First-principles data

Formula; Space group; System; Functional; Remark; Result
zinc indium gallium oxide (ZnInGaO4); R3m, rhombohedral; germanium at the gallium position, ordered structure, +1 charge state, defect concentration 1×10²⁰ cm⁻³, electron-phonon scattering neglected; r2SCAN + T-matrix and Boltzmann transport; "this method missed its lab check on dopants that give free carriers; the defect's scattering is probably a little low; the real, disordered material conducts heat much less well"; "average rate of phonon scattering by defects at 0.5 THz 0.0020 ns⁻¹; average rate of phonon scattering by defects at 1 THz 0.029 ns⁻¹; average rate of phonon scattering by defects at 1.5 THz 0.14 ns⁻¹; average rate of phonon scattering by defects at 2 THz 0.47 ns⁻¹; average rate of phonon scattering by defects at 3 THz 13 ns⁻¹; average rate of phonon scattering by defects at 4 THz 6.9 ns⁻¹"
β-Ga2O3; -; calcium at the gallium position, q = -1 defects on Ga(oct) sites at 1E20/cm³, excl. free-carrier scattering; r2SCAN + T-matrix and Boltzmann transport; "this method missed its lab check on dopants that give free carriers; the defect's scattering is probably a little low; the longest shear waves are probably too slow"; average rate of phonon scattering by defects at 1 THz 0.25 ns⁻¹
c-BP; -; gallium at the boron position, neutral charge state, defect density 1×10²⁰ cm⁻³; r2SCAN + T-matrix and Boltzmann transport; this method missed its lab check; "average rate of phonon scattering by defects at 1.5 THz 0.16 ns⁻¹; average rate of phonon scattering by defects at 2 THz 0.60 ns⁻¹; average rate of phonon scattering by defects at 3 THz 5.3 ns⁻¹; average rate of phonon scattering by defects at 4 THz 64 ns⁻¹; average rate of phonon scattering by defects at 6 THz 110 ns⁻¹; average rate of phonon scattering by defects at 8 THz 100 ns⁻¹"
4H-SiC; P63mc, hexagonal; fluorine at the carbon position, 4H polytype, hexagonal C site, charge state +1, F relaxed off-center, free-carrier scattering neglected, defect concentration 1×10²⁰ cm⁻³; r2SCAN + T-matrix and Boltzmann transport; "this method missed its lab check on dopants that give free carriers; the defect's scattering is probably a little low"; "average rate of phonon scattering by defects at 2 THz 0.94 ns⁻¹; average rate of phonon scattering by defects at 3 THz 7.6 ns⁻¹; average rate of phonon scattering by defects at 4 THz 180 ns⁻¹; average rate of phonon scattering by defects at 6 THz 190 ns⁻¹; average rate of phonon scattering by defects at 8 THz 110 ns⁻¹; average rate of phonon scattering by defects at 12 THz 100 ns⁻¹"